Simulation summary

Ga2PSb in I-42d, (110) surface, 8.2 Å film by HSE06 → mean NN distance 2.419 Å, vertical distance between the film's topmost and bottommost nuclei 6.782 Å, closest atom–atom distance 2.316 Å
Ca4FeO5 (100) in I4/m, 11.0 Å film by r²SCAN → mean NN distance 2.202 Å, vertical distance between the film's topmost and bottommost nuclei 10.51 Å, closest atom–atom distance 2.042 Å